DFT-r2SCAN predicts that Hf₂ZrNi₂Pd₂P₄ [Pm] has a ρλ figure of merit along the worst transport axis of 139 ×10⁻¹⁶ Ω m².
DFT-r2SCAN predicts that Mn2Pt9Zn [P4/mmm] has a ρλ figure of merit along the worst transport axis of 11.5 ×10⁻¹⁶ Ω m² and a current spin polarization of -4 %.
DFT-r2SCAN gives Zr₂NiAl₃ [R-3m] a ρλ figure of merit along the worst transport axis of 54.8 ×10⁻¹⁶ Ω m².
DFT-r2SCAN gives SrZnAl₃ [I-4m2] a ρλ figure of merit along the worst transport axis of 40.3 ×10⁻¹⁶ Ω m².
r2SCAN+rVV10 gives Sr₂PdPt₃Bi₄ [P-4m2] a ρλ figure of merit along the worst transport axis of 46.1 ×10⁻¹⁶ Ω m².
DFT-r2SCAN gives La₂Cu₄GaAl₃ [P-4m2] a ρλ figure of merit along the worst transport axis of 15.9 ×10⁻¹⁶ Ω m².
r2SCAN+rVV10 gives La₄ZnTe₃ [Cmmm] a ρλ figure of merit along the worst transport axis of 52.8 ×10⁻¹⁶ Ω m².
DFT-r2SCAN predicts that Au₂Zn [Immm] has a ρλ figure of merit along the worst transport axis of 9.51 ×10⁻¹⁶ Ω m².
DFT-r2SCAN gives Zr₂Pt₃CuSi₄ [P-4m2] a ρλ figure of merit along the worst transport axis of 53.6 ×10⁻¹⁶ Ω m².
DFT-r2SCAN predicts that Sc3Au4Zn2 [Amm2] has a ρλ figure of merit along the worst transport axis of 28.4 ×10⁻¹⁶ Ω m².
DFT-r2SCAN predicts that YSc3Ga2 [Immm] has a ρλ figure of merit along the worst transport axis of 166 ×10⁻¹⁶ Ω m² and a current spin polarization of 30 %.
DFT-r2SCAN gives FeRuIr [Imm2] a ρλ figure of merit along the worst transport axis of 15.0 ×10⁻¹⁶ Ω m².
DFT-r2SCAN gives La₄Zn₂S [C2/m] a ρλ figure of merit along the worst transport axis of 51.2 ×10⁻¹⁶ Ω m².
DFT-r2SCAN predicts that LaScGa₃ [Cmcm] has a ρλ figure of merit along the worst transport axis of 65.0 ×10⁻¹⁶ Ω m².
DFT-r2SCAN gives Ba₇Ge₃N₂ [Cmmm] a ρλ figure of merit along the worst transport axis of 337 ×10⁻¹⁶ Ω m².
DFT-r2SCAN gives Y₃Co₂Si₇ [Cmmm] a ρλ figure of merit along the worst transport axis of 37.8 ×10⁻¹⁶ Ω m².